Computed values

* Mg₅Ga₅Sn (P6̄m2, hexagonal), 119Sn Mössbauer effect: DFT-r2SCAN isomer shift against CaSnO3 or SnO2 (Sn) 2.28 mm/s, quadrupole splitting (Sn) -0.16 mm/s, field gradient Vzz (Sn) 1.95 ×10²¹ V/m², field gradient's asymmetry (Sn) 0.00
* Yb₂SnNbO₆ (C2/m, monoclinic), 119Sn Mössbauer effect: DFT-r2SCAN isomer shift against CaSnO3 or SnO2 (Sn) 3.91 mm/s, quadrupole splitting (Sn) -1.33 mm/s, field gradient Vzz (Sn) 15.5 ×10²¹ V/m², field gradient's asymmetry (Sn) 0.48
* BaSn₂ (P3̄m1, trigonal), 119Sn Mössbauer effect: DFT-r2SCAN isomer shift against CaSnO3 or SnO2 (Sn) 2.17 mm/s, quadrupole splitting (Sn) 0.73 mm/s, field gradient Vzz (Sn) -8.79 ×10²¹ V/m², field gradient's asymmetry (Sn) 0.00
* Ca2AuSn (Fm-3m), 119Sn Mössbauer spectrum: DFT-r2SCAN isomer shift against CaSnO3 or SnO2 (Sn) 2.11 mm/s, quadrupole splitting (Sn) 0.00 mm/s
* PbSnH₂Cl₈ (C2/m, monoclinic), 119Sn Mössbauer effect: r2SCAN+rVV10 isomer shift against CaSnO3 or SnO2 (Sn) 0.70 mm/s, quadrupole splitting (Sn) 0.68 mm/s, field gradient Vzz (Sn) -8.21 ×10²¹ V/m², field gradient's asymmetry (Sn) 0.04
* Zn₃Sn (P1̄, triclinic), 119Sn Mössbauer effect: DFT-r2SCAN isomer shift against CaSnO3 or SnO2 (Sn) 2.30 mm/s, quadrupole splitting (Sn) 0.89 mm/s, field gradient Vzz (Sn) -10.4 ×10²¹ V/m², field gradient's asymmetry (Sn) 0.43
* V₃Sn (Cmcm, orthorhombic), 119Sn Mössbauer effect: DFT-r2SCAN isomer shift against CaSnO3 or SnO2 (Sn) 1.47 mm/s, quadrupole splitting (Sn) 0.22 mm/s, field gradient Vzz (Sn) -2.50 ×10²¹ V/m², field gradient's asymmetry (Sn) 0.51
* Nb₃SnB₂ (P6₃/mmc, hexagonal), 119Sn Mössbauer effect: DFT-r2SCAN isomer shift against CaSnO3 or SnO2 (Sn) 1.93 mm/s, quadrupole splitting (Sn) 2.22 mm/s, field gradient Vzz (Sn) -26.8 ×10²¹ V/m², field gradient's asymmetry (Sn) 0.00
* Ca3SnS4 (P4/mmm), 119Sn Mössbauer spectrum: DFT-r2SCAN isomer shift against CaSnO3 or SnO2 (Sn) 3.92 mm/s, quadrupole splitting (Sn) -0.48 mm/s, field gradient Vzz (Sn) 5.80 ×10²¹ V/m², field gradient's asymmetry (Sn) 0.00
* Mg₂Ag₅Sn (I4/mmm, tetragonal), 119Sn Mössbauer effect: DFT-r2SCAN isomer shift against CaSnO3 or SnO2 (Sn) 2.08 mm/s, quadrupole splitting (Sn) -0.52 mm/s, field gradient Vzz (Sn) 6.22 ×10²¹ V/m², field gradient's asymmetry (Sn) 0.00
* Pd₆Cu₂Sn (C2/m, monoclinic), 119Sn Mössbauer effect: DFT-r2SCAN isomer shift against CaSnO3 or SnO2 (Sn) 1.48 mm/s, quadrupole splitting (Sn) 0.67 mm/s, field gradient Vzz (Sn) -8.04 ×10²¹ V/m², field gradient's asymmetry (Sn) 0.20
* Y₃RuIn₃Sn₂ (P6̄2m, hexagonal), 119Sn Mössbauer effect: DFT-r2SCAN isomer shift against CaSnO3 or SnO2 (Sn) 1.79 mm/s, quadrupole splitting (Sn) 1.03 mm/s, field gradient Vzz (Sn) -12.4 ×10²¹ V/m², field gradient's asymmetry (Sn) 0.00